Pd3Au3Ga2 (P-62m, hexagonal)
functional: DFT-r2SCAN
asymmetry parameter of the electric field gradient at Pd: 0.02
electric field gradient V_zz at Au: -7.81 ×10²¹ V/m²
asymmetry parameter of the electric field gradient at Au: 0.30

Na2LaNpS4 (P2/m, monoclinic)
functional: DFT-r2SCAN
asymmetry parameter of the electric field gradient at La: 0.23

Mg5Rh2Au (Pbam, orthorhombic)
functional: DFT-r2SCAN
asymmetry parameter of the electric field gradient at Rh: 0.45
electric field gradient V_zz at Au: 8.44 ×10²¹ V/m²
asymmetry parameter of the electric field gradient at Au: 0.65
absolute value of the nuclear quadrupole coupling constant of gold: 112 MHz
position of the highest-frequency peak in the gold NQR spectrum: 59.6 MHz

Ba6Pt2Au (P-31m, trigonal)
functional: r2SCAN+rVV10
asymmetry parameter of the electric field gradient at Ba: 0.33
electric field gradient V_zz at Au: -1.44 ×10²¹ V/m²
asymmetry parameter of the electric field gradient at Au: 0.00

La3NiIr2Sn3 (P-62m, hexagonal)
functional: DFT-r2SCAN
asymmetry parameter of the electric field gradient at La: 0.08

FrLaHgTe3 (Cmcm, orthorhombic)
functional: r2SCAN+rVV10
asymmetry parameter of the electric field gradient at Fr: 0.09
electric field gradient V_zz at Hg: -14.8 ×10²¹ V/m²
asymmetry parameter of the electric field gradient at Hg: 0.34
absolute value of the nuclear quadrupole coupling constant of mercury: 138 MHz
position of the highest-frequency peak in the mercury NQR spectrum: 70.5 MHz

ThPt (Cmcm, orthorhombic)
functional: DFT-r2SCAN
asymmetry parameter of the electric field gradient at Th: 0.03
electric field gradient V_zz at Pt: 21.0 ×10²¹ V/m²
asymmetry parameter of the electric field gradient at Pt: 0.77

PdPt4 (Immm, orthorhombic)
functional: DFT-r2SCAN
asymmetry parameter of the electric field gradient at Pd: 0.13